Computed values

Compound & Space group & Functional & Remark & Heat of formation [eV atom⁻¹] \\
\hline
intermetallic PtAg$_3$Ga$_4$ & R3, no. 146 & DFT-PBEsol & - & -0.16 \\
Ga8N2AsP3Sb2 & C2 & DFT (LDA) & doubtful: it includes the strain energy of another functional's geometry & -0.27 \\
C$_{26}$H$_{26}$Br$_2$N$_2$O$_3$ & P-1, no. 2 & DFT (LDA) & doubtful: it includes the strain energy of another functional's geometry & -0.13 \\
YAgGa & C2/m & DFT-HSE06 & - & -0.56 \\